Calculated properties

## MoF6 on C2H5-precovered Mo(110) (3.6 C2H5/nm²), surface cell area 1.12 nm²
rev-vdW-DF2 results
remark: the layer rearranges into a higher form than its reference, and a lower one may exist
shortest adsorbate-surface Mo-Mo bond length: 2.66 Å
nearest surface Mo distance from adsorbate F: 2.15 Å
longest Mo–F bond in the adsorbed species: 2.27 Å